DFT results

We ran HSE06 on Pd(Hf) in monoclinic hafnium oxide in P2_1/c (total spin moment of 0 μB in the 0 charge state and 1 μB in the -1 charge state) (remark: such energies were too low in their lab check) and found that its vertical emission energy if radiative (electron capture at charge 0) is 2.14 eV and its vertical photoionization energy (electron release from charge -1) is 4.57 eV.
When an ordered monolayer of the alkyne C20H38 (R-C≡CH → RCC* + ½ H2, R = octadecyl) on pristine (0001) facet of Ru (1-molecule cell, 5.29 molecules/nm²) is calculated with rev-vdW-DF2, the number of gauche bonds in the tails is 0 per cell, the mean number of bonds to the surface is 6 per molecule and the mean bond length from the molecule's C to the surface's Ru is 2.15 Å.
When a Zn atom (bonded to 4 O; 3.53 Å from the defect) at an O vacancy holding two H (charge +2; as one H on metal and a hydroxyl; the missing O was bonded to 1 In, 1 Ga and 1 Zn; nearest metals Ga at 1.8 Å, In at 2.1 Å, Zn at 2.6 Å, Ga at 3.1 Å and Zn at 3.8 Å) in low-density non-crystalline InGaZnO4 (mass density 4.75 g/cm³) is calculated with r2SCAN (remark: not checked against measurements; a learned potential made the glass; without the cell's charged background, about 0.2 eV higher per unit of positive charge; with the core hole its sign may differ), the initial-state Zn 1s binding-energy shift (relative to its element's mean in the defect-free film) is -0.03 eV and the initial-state Zn 1s binding-energy shift (relative to the same atom without the defect) is -0.09 eV.
We ran r2SCAN on Ag(i) migration in Ti2AlC in P6_3/mmc and found that its Bader charge of Ag (in the lowest state) is -2.38 e, its magnetic moment of Ag (in the lowest state) is 0.0 μB, its relaxation volume (in the lowest state) is 15.2 Å³, its shortest Ag-Al distance (in the lowest state) is 2.34 Å and its shortest Ag-Ti distance (in the lowest state) is 2.88 Å.
When the elementary step (CH3)2NNH2* + * → N(CH3)2* + NH2* on Mo(110) is calculated with RPBE//rev-vdW-DF2 (remark: not checked against measurements), the reaction energy (each species adsorbed separately) is -2.22 eV.
When an O vacancy with added F near the interface of amorphous HfO2 on amorphous In3GaZn2O8 (6.4 Å into the amorphous In3GaZn2O8 from interface 1) is calculated with HISS (remark: one site in one model; a lower structure may be missing; not checked against measurements), the passivation reaction energy (negative if exothermic) exchanging atoms with F2 molecules (Fermi level at mid-gap of amorphous In3GaZn2O8) is -2.46 eV and the passivation reaction energy (negative if exothermic) from HF, releasing 1/2 H2 (Fermi level at mid-gap of amorphous In3GaZn2O8) is 0.58 eV.
When a free-standing (10-10) film of 6 cation layers cut from wurtzite (P63mc) GaN (2×1 cell, with 5 H2O taken up on each face per 33 Å² cell) is calculated with one-shot HSE06 on r2SCAN+rVV10 orbitals and geometries (remark: not checked against measurements; some molecules are loosely bound and turn easily; sensitive to the arrangement of H), the change in ionisation energy from the bare film (from the bulk band edge, mean of both faces) is 0.91 eV.
When Al on Si's site next to Zn on Si's site in diamond cubic Si in Fd-3m (charge 0, spin 1/2, about Cs symmetry, nucleus: Zn with 3 Si at 2.32 to 2.39 Å and 1 Al at 2.88 Å, part of the defect, 2.39 Å from the atom with the most spin) is calculated with PBEsol on HSE06 geometries (remark: the cell is far too small for this state), the quadrupole coupling eQVzz/h of ⁶⁷Zn is 55.3 MHz and the net spin on the atom (in its Voronoi cell) is 0.059 electrons.
When a Zn atom (bonded to 4 O; 3.33 Å from the defect) at an O vacancy holding two H (charge 0; as two H on metals; the missing O was bonded to 4 Zn; nearest metals Zn at 1.7 Å, Zn at 1.8 Å, Zn at 2.8 Å, Zn at 2.9 Å and Zn at 3.7 Å) in a-GaZnO (Ga:Zn = 1:5) is calculated with HSE06 on r2SCAN geometries (remark: such values missed their lab check; a learned potential made the glass), the quadrupole coupling C_Q of ⁶⁷Zn is 27.3 MHz.
We ran transition-state theory on optB88-vdW//r2SCAN+rVV10 on the reaction [C5HF6O2]* + Ru(EtCp)2 → EtCp* + [C5HF6O2]Ru(EtCp) (Ru(EtCp)2 = bis(ethylcyclopentadienyl)ruthenium) at a full inhibitor layer of hexafluoroacetylacetone (enol) (bound by Hhfac + NH2* → C5HO2F6* + NH3; 1.7 per nm²), less one molecule per cell, on amorphous Si3N4 with 4.3×10¹⁴ cm⁻² NH2 and 4.3×10¹⁴ cm⁻² NH (1.16 nm² slab cell, gas phase at 10 Pa) (remark: not checked against measurements; from a constrained structure, not a true saddle; its edge-sharing tetrahedra may be unusually reactive; one patch of a glass that a learned potential made; the slab has a lower form; with estimated vibrations) and found that its log10 of the rate constant of the reaction from the adsorbed state in s⁻¹ (250 °C) is -41.4.
We ran r2SCAN on C migration by the interstitial mechanism in wurtzite BeO in P63mc (path: the lowest for long-range travel, charge -2) (remark: a rival form or path lies close; not checked against measurements) and found that its migration barrier at a hydrostatic volume change of -1.5% is 1.569 eV, its migration barrier at a hydrostatic volume change of +1.5% is 1.531 eV, its migration barrier at -2% biaxial strain in the (001) plane is 1.424 eV, its migration barrier at -1% strain under uniaxial stress along [100] in the most favourable orientation is 1.485 eV and its migration barrier at +1% strain under uniaxial stress along [100] in the most favourable orientation is 1.511 eV.
We ran HISS on Cd(Si) in α-quartz silica (total spin moment of 1 μB in the +1 charge state and 0 μB in the 0 charge state) (remark: it has rearranged away from the named sites; the same atoms are lower as another defect; such values missed their lab check) and found that its emission width at 0 K (electron capture at charge +1) is 0.62 eV.
When the neon–arsenic neutral-atom pair in isolation (lowest state found, referenced to the free atoms) is calculated with scalar-relativistic Hartree-Fock (remark: not checked against measurements), the interaction energy (2.8 Å apart) is 0.211 eV, the interaction energy (3 Å apart) is 0.115 eV and the interaction energy (3.25 Å apart) is 0.053 eV.
We ran LDA on polar orthorhombic (Pca21) Hf0.5Zr0.5O2 with Al on 6.25% of the cation sites, Gd on 6.25% of the cation sites and compensating vacancies on 3.12% of the O sites (stress-free, one quasi-random Hf14Zr14Al2Gd2O62 cell, single domain, axis 1 the long one and 3 along the polarization as counted from fluorite) (remark: not checked against measurements) and found that its elastic constant C11 is 318 GPa, its elastic constant C22 is 386 GPa, its elastic constant C33 is 349 GPa, its elastic constant C23 is 132 GPa, its elastic constant C13 is 133 GPa and its elastic constant C12 is 163 GPa.
We ran PBE0-D3(BJ)/SMD//B3LYP-D4 on silicon nitride Si-N hydrolysis (aqueous, H2PO4⁻-assisted, cluster model Si(NH2)3-NHSiH3) (extra explicit waters: 3, etchant: 1 M, mechanism: associative) (remark: this method missed its lab check) and found that its Gibbs energy of the third intermediate relative to the separated reactants (adduct, 25 °C) is -20.7 kJ/mol, its Gibbs energy of the fourth transition state relative to the separated reactants (Si-N breaks, 25 °C) is -6.3 kJ/mol and its Gibbs energy of the product complex relative to the separated reactants (25 °C) is -29.8 kJ/mol.
When the gas-phase reaction PEt3 → PHEt2 + C2H4 is calculated with r2SCAN-D4//PBE0-D3(BJ) (remark: not checked against measurements), the activation enthalpy at 298 K (one step) is 276.2 kJ/mol.
We ran PBEsol (partly with r2SCAN force constants) + T-matrix and Boltzmann transport on V on Si's site in zinc-blende GeSi in F-43m (ordered model, charge -1, 2 unpaired electrons, no free-carrier scattering, 1e20 defects/cm³) (remark: the same calculation in r2SCAN missed its lab check on dopants that give free carriers; leaves out scattering by the defect's spin or reorientation; from a small supercell, whose images affect the defect strongly; the real, disordered material conducts heat much less well) and found that its lattice thermal conductivity at 300 K (with only the defect's mass change) is 97.8 W/(m K) and its lattice thermal conductivity at 300 K (with only the defect's force-constant change) is 44.9 W/(m K).
When Ni substituting for one Rh atom in the outermost plane of stepped Rh(211) is calculated with r2SCAN+rVV10 on rescaled rev-vdW-DF2 geometries (remark: the same calculation in rev-vdW-DF2 missed its lab check on pure metals; the slab may have a lower magnetic state), the substitution energy (Ni taken from ferromagnetic solid Ni, Rh returned to solid Rh) is -0.03 eV and the segregation energy (from the like site 4.5 Å deep, negative if this site is favored) is -0.32 eV.
We ran scalar-relativistic ωB97M-V on the sulfur–indium neutral-atom pair in isolation (lowest state found, referenced to the free atoms) (remark: not checked against measurements; the basis may hold a barely bound electron too tightly) and found that its interaction energy (0.45 Å apart) is 1938.9 eV.
We ran r2SCAN on an O atom (bonded to 1 In and 3 Zn; 2.97 Å from the defect) at interstitial H (charge +1; as a hydroxyl; nearest metals Zn at 2.3 Å, Zn at 2.4 Å, Zn at 2.4 Å, Zn at 2.5 Å and Zn at 2.9 Å) in a-InZnO (In:Zn = 1:5) (remark: not checked against measurements; a learned potential made the glass; includes a lasting rearrangement of the glass; without the cell's charged background, about 0.2 eV higher per unit of positive charge; with the core hole its sign may differ) and found that its initial-state O 1s binding-energy shift (relative to its element's mean in the defect-free film) is 0.53 eV and its initial-state O 1s binding-energy shift (relative to the same atom without the defect) is -0.11 eV.
When Ru at the Σ3 (112)[1-10] symmetric tilt grain boundary in fcc Cu (substituting for Cu, 1.6 solute atoms per nm²) is calculated with LAK + Landauer transport (remark: the same calculation in r2SCAN missed its lab check on pure metals' clean boundaries; may not be converged), the specific resistance added to the clean boundary's is 0.211 fΩ m², the specific resistance is 0.320 fΩ m², the mean electron reflection probability is 26.5 % and the Landauer conductance per area is 0.8270 ×10¹⁵ S/m².
When K(i) in rutile titanium dioxide (using elemental reference phases for the atomic chemical potentials) is calculated with r2SCAN with HSE06 band edges (remark: a lower state may be missing; not checked against measurements), the formation energy with Fermi level in mid gap is 2.02 eV and the most stable charge with Fermi level in mid gap is 1 e.
When Cl substituting for Al at the coincidence interface of Al-terminated θ-CuAl2(001) with two sheets of graphene (1 solute atom/1.08 nm², supercell matching 3:20 surface cells, rotation θ = 15°, ε(graphene) = 3.5%, -0.4%) is calculated with r2SCAN+rVV10 (remark: not checked against measurements; an idealized interface, with no sites tried inside the graphene), the free-surface segregation energy from a substitutional site in bulk CuAl2 (negative if bound) (solute on the CuAl2 fracture surface) is -3.18 eV.
When the reaction NbF2* → NbF* + F* on Si-terminated NbSi2(10-12) is calculated with harmonic transition-state theory on optB88-vdW//rev-vdW-DF2 (remark: the same calculation in rev-vdW-DF2 missed its lab check on barriers; the saddle has no imaginary mode on a rigid slab), the log10 of the backward rate constant in s⁻¹ (300 °C, per site at unit coverages) is 5.8.